{"formula": "Ge-doped rocksalt GaN with Ge on 12.5% of cation sites and charge-compensating cation vacancies on 4.17%", "case": "zero external stress, random alloy modelled by one Ga₄₀Ge₆N₄₈ SQS", "xc": "HSE06 on r2SCAN+rVV10 geometries", "remark": "this method missed its lab check", "calculated band gap (counting any defect levels) [eV]": 2.1}
{"formula": "layered hexagonal (held flat) GaN with B on 16.7% of the cation sites", "case": "clamped to the wurtzite phase's (0001) plane at -1% biaxial strain, one quasi-random Ga40B8N48 cell", "xc": "GGA-PBEsol", "remark": "the same calculation in HSE06 missed its lab check", "calculated band gap (counting any defect levels) [eV]": 2.0}
{"formula": "oxygen-deficient Al-doped rutile TiO₂ (2 Ti-site Al and 1 O vacancy in 8 f.u.)", "case": "most stable of the configurations tested, unstressed, monoclinic Cm", "xc": "DD-PBE0 on r2SCAN+rVV10 geometries", "remark": "not checked against measurements; a lower form of the rutile cell exists", "calculated band gap [eV]": 3.8}
{"formula": "N-doped tetragonal (P42/nmc) HfO₂ with N on 3.12% of anion sites and charge-compensating O vacancies on 1.56% of O sites", "case": "lattice-matched to the (111) plane of the polar phase at +2% biaxial strain, in its own lowest-energy orientation, Hf₃₂O₆₁N₂ supercell", "xc": "HSE06 on r2SCAN+rVV10 geometries", "remark": "not checked against measurements; the tetragonal cell is distorted, and is tetragonal only on average", "calculated band gap (counting any defect levels) [eV]": 5.5}